Computed values

triclinic Al5Ga3N8 (No. 1), ordering with P1 symmetry, 50% of pairs unlike by SevenNet-0+D3(BJ) (machine-learned potential) → energy relative to the Pm order with 50% unlike pairs -4.356 meV/atom